crystal & case & functional & remark & result \\
\hline
elementary step CH* → C* + H* on NiSi(111) (Ni/Si-terminated) & - & harmonic transition-state theory on rev-vdW-DF2 & this method missed its lab check on barriers & log10 of the forward rate constant in s⁻¹ (200 °C) -4.0; log10 of the forward rate constant in s⁻¹ (300 °C) -1.0; log10 of the forward rate constant in s⁻¹ (400 °C) 1.2 \\
polar orthorhombic (Pca21) Hf₀.₅Zr₀.₅O₂ with Ce on 12.5% of the cation sites & stress-free, one quasi-random Hf14Zr14Ce4O64 cell, uniform polarization reversal through the tetragonal structure & DFT-r2SCAN & not checked against measurements & switching barrier 46.8 meV per formula unit; energy of the reversed state relative to the start, with the dopants left in place 3.4 meV per formula unit; spontaneous polarization (half the charge switched along c) 46.4 μC/cm² \\
Mo (110), bare & reaction MoCl5 → MoCl4* + Cl* at a full inhibitor layer of 3-hexyne (bound by hexyne → C6H9* + ½ H2; 3.3 per nm²), 1.54 nm² cell, gas at 10 Pa & transition-state theory on optB88-vdW//r2SCAN+rVV10 & not checked against measurements; a product has no bond to the surface, and might desorb; each molecule is taken to wait as the bound ion; from a constrained structure, not a true saddle; the top may be a constrained point on the way into the layer; with estimated vibrations & log10 of the reverse rate constant in s⁻¹ (400 °C) 5.4 \\
*Ta(CH₃)₃Cl + *AlH(CH₃)₂Cl → *TaH(CH₃)₃Cl + *Al(CH₃)₂Cl on Al-terminated Al₃Ta(110) & - & optB88-vdW//rev-vdW-DF2 & the same calculation in rev-vdW-DF2 missed its lab check & activation barrier from the separately adsorbed reactants 0.98 eV \\
gas-phase reaction AlMe2(OPh) → AlMe2 + OPh & - & ωB97M(2)//PBE0-D3(BJ) & not checked against measurements & bond dissociation enthalpy at 298 K 431.3 kJ/mol \\
*CH₃C(C)CHC(CH)CH₃ → *CH₃C(CH)CHC(C)CH₂ + *H over Ru(10-15) & - & r2SCAN+rVV10//rev-vdW-DF2 & the same calculation in rev-vdW-DF2 missed its lab check & activation barrier from the adsorbed reactant 0.08 eV \\
methyl-functionalized amorphous SiO₂ (model of SiOCH) with 2.8 Si-CH₃/nm² and 1.4 OH/nm² & reaction Ru(C6H6)(chd) → Ru(C6H6)* + chd (with further changes of bonds; Ru(C6H6)(chd) = (benzene)(1,3-cyclohexadiene)ruthenium), 1.45 nm² cell & optB88-vdW//r2SCAN+rVV10 & r2SCAN+rVV10 missed its lab check on barriers; a lower path may exist; one patch of a glass that a learned potential made; other bonds change too; the slab may have a lower form & activation barrier (from the adsorbed state) 1.93 eV; transition-state energy (relative to the separated reactants) 0.96 eV \\
gaseous Rh(EtCp)(cod) & 10 Pa in 100 Pa of N2, cod: 1,5-cyclooctadiene & unimolecular rate theory on PBE0-D3(BJ) & the same calculation in ωB97M-V missed its lab check on main-group rates; faster routes may be missing; the fastest channel needs a change of spin, so may be far slower & log10 of an upper bound on the total one-step unimolecular decomposition rate in s⁻¹ (100 °C) -25.3; log10 of an upper bound on the total one-step unimolecular decomposition rate in s⁻¹ (200 °C) -16.2; log10 of an upper bound on the total one-step unimolecular decomposition rate in s⁻¹ (300 °C) -10.0; log10 of an upper bound on the total one-step unimolecular decomposition rate in s⁻¹ (400 °C) -5.5; temperature at which an upper bound on the total one-step unimolecular decomposition rate reaches 0.01 s⁻¹ 505 °C \\
HNEt2 adsorbed on amorphous HfO2 with 6.7 OH per nm² & coverage 0.84 per nm², intact & HSE06-D3//r2SCAN+rVV10 & not checked against measurements; one small patch, and a learned potential made the glass & adsorption energy (negative if bound) -1.47 eV \\
isolated Rh adatom at an In-alloyed B-type step edge on Rh(111) (In in alternate edge sites) & - & RPBE & the same calculation in r2SCAN+rVV10 missed its lab check on barriers; the adatom is metastable, as it's lower once it enters or rearranges the surface; the added element's arrangement is assumed & hopping barrier on the upper terrace 0.177 eV; hopping barrier along the step's foot 0.624 eV; barrier for descending the step by a hop, from its upper edge 0.795 eV; Ehrlich-Schwoebel barrier by a hop (descent saddle less terrace saddle) 0.636 eV; barrier for descending the step by exchange, from its upper edge 0.186 eV; Ehrlich-Schwoebel barrier by exchange (descent saddle less terrace saddle) 0.027 eV \\
O-deficient site (V_O) with added S close to the a-SiO₂/a-InGaZnO₄ interface & 1.3 Å into the amorphous InGaZnO4 from interface 1 & DFT-HSE06 & one site in one model & net spin moment (charge state +1) 1 μB; length of the S atom's shortest bond, to In (charge state +1) 2.525 Å; intrinsic atomic orbital (IAO) charge of the S atom (charge state +1) -0.21 e; largest Hirshfeld spin of one atom, on S (charge state +1) 0.64 μB \\
reaction Mo((CH3)3CNH)(NH3)* → Mo((CH3)3CNH)(NH2)* + H* on Mo/N-terminated β-Mo2N(001) & - & RPBE//rev-vdW-DF2 & the program warned about an electronic state & activation barrier from the adsorbed reactant 0.74 eV \\
non-crystalline In–Ga–Zn oxide with [In]:[Ga]:[Zn] = 2:2:1 & Zn atom (bonded to 4 O; 3.17 Å from the defect) at interstitial H (charge +1; as a hydroxyl; nearest metals Ga at 2.3 Å, Ga at 2.5 Å, Zn at 2.6 Å, In at 2.7 Å and Zn at 3.2 Å) & LAK on r2SCAN geometries & such values missed their lab check; a learned potential made the glass & quadrupole coupling C_Q of ⁶⁷Zn 15.5 MHz \\
AlN(10-10), with one OH on each top Al and one H on each top N & etch step *Al + *OH + HCl(g) → *Al-Cl + H2O(g) (HCl turning OH into H2O), 0.93 nm² cell & rev-vdW-DF2//r2SCAN+rVV10 & not checked against measurements; a higher saddle may lie on the way; the saddle covers only a later part of the step; the surface is metastable, as it has a lower form & activation barrier (from the start of the path) 0.59 eV; transition-state energy (relative to the separated reactants) -0.08 eV \\
a-InGaZnO₄ model prepared by cooling at 270 K/ps & O atom (bonded to 3 In and 1 Ga; 3.33 Å from the defect) at an O vacancy (charge 0; the missing O was bonded to 1 In and 2 Ga; nearest metals Ga at 1.7 Å, In at 2.0 Å, Ga at 2.1 Å, Ga at 3.0 Å and Zn at 3.3 Å) & DFT-r2SCAN & such values missed their lab check; a learned potential made the glass & quadrupole coupling C_Q of ¹⁷O 2.67 MHz; field-gradient asymmetry η 0.66 \\
cubic zinc-blende Al₀.₆₇Sc₀.₃₃N with Hf substituted on 12.5% of the cation sites and 4.17% of the cation sites left vacant for charge compensation & stress-free, one quasi-random Al24Sc16Hf6N48 cell & HSE06 on r2SCAN+rVV10 geometries & this method missed its lab check & calculated band gap (counting any defect levels) 2.4 eV \\